Calculated properties

We ran HSE06+D3(BJ) on Zr_Ti in TiSn2S2Se4 (P-3m1, no. 164) (1 in 4) and found that its calculated widest DOS gap near the Fermi level EF is 0.630 eV and its calculated electronic gap between occupied and empty levels is 0.630 eV.
When Y5Bi4Se (I4/m, no. 87) is calculated with DFT (PBEsol), the DOS near EF (about ±0.4 eV) is 0.270 states/eV per atom.
We ran DFT (PBEsol) on Au_Cu in K2NaCuF6 (Fm-3m, no. 225) (1 in 4) and found that its total spin moment per cell is 4 μ_B and its largest local magnetic moment (spin contribution) is 1.088 μ_B.
When the (100) surface of K2TlVSe4 (I-42m) (7.8 Å film) is calculated with HSE12, the calculated direct gap Eg,dir is 2.734 eV.
When a neutral Si-on-Cr antisite in LaCr2Si2C (P4/mmm) (24-atom cell) is calculated with PBEsol+DMFT, the maximum PM-phase persistent d-shell moment is 0.946 μ_B and the max. d-shell μ_inst is 2.088 μ_B.
We ran r²SCANh on Ca4GeS5 (I4, no. 79) and found that its calculated band gap is 3.03 eV.
We ran vdW-DF-cx on SrMgAg(100) surface (Pnma, no. 62) (7.7 Å film) (remark: doubtful) and found that its DOS near EF (about ±0.2 eV) is 0.542 states/eV per atom.
We ran r2SCAN meta-GGA on S substituting for N (site 1 of 4) in TiNbW4N6 (Pmm2) (1 in 12) and found that its DOS near EF (about ±0.4 eV) is 0.422 states/eV per atom.